DFT results

Within PET-OMAD-S (machine-learned potential), Al2Ag2STe3 (C2, #5) is found to have a polycrystalline shear modulus in the Voigt-Reuss-Hill approximation of 17.31 GPa, a Young's modulus (Voigt–Reuss–Hill average) of 46.51 GPa, an ω_max(Γ) of the simulation cell of 390.4 1/cm, a Hill-averaged Poisson ratio of 0.343, a longitudinal wave velocity of the polycrystalline aggregate of 3.736 km/s and a S-wave velocity of the polycrystalline material of 1.825 km/s. Within PET-OMat-S (machine-learned potential), Ag4TeSe3S2 (Cm, #8) is found to have a polycrystalline shear modulus in the Voigt-Reuss-Hill approximation of 8.26 GPa, a Young's modulus (Voigt–Reuss–Hill average) of 23.34 GPa, an ω_max(Γ) of the simulation cell of 349.1 1/cm, an energy relative to the composition-weighted average of Ag2Te2S and Ag2Se2S in their C2/m forms of -5.047 meV per atom, a Hill-averaged Poisson ratio of 0.412 and a longitudinal wave velocity of the polycrystalline aggregate of 3.118 km/s. Ni10Pd4CoFe (C2/m, #12) was studied in SevenNet-0 (machine-learned potential), where its polycrystalline shear modulus in the Voigt-Reuss-Hill approximation equals 29.05 GPa, its Young's modulus (Voigt–Reuss–Hill average) equals 82.85 GPa, its ω_max(Γ) of the simulation cell equals 291.9 1/cm, its energy relative to the composition-weighted average of CoPd2Ni5 and FePd2Ni5 in their Immm forms equals -0.742 meV per atom, its Hill-averaged Poisson ratio equals 0.426 and its longitudinal wave velocity of the polycrystalline aggregate equals 4.864 km/s. Fe13Sn3 (Pm-3m) was studied in PET-OMat-S (machine-learned potential), where its polycrystalline shear modulus in the Voigt-Reuss-Hill approximation equals 45.89 GPa, its Young's modulus (Voigt–Reuss–Hill average) equals 120.9 GPa, its C11 equals 129.7 GPa, its C12 equals 100.4 GPa, its C44 equals 93.86 GPa and its ω_max(Γ) of the simulation cell equals 277.2 1/cm.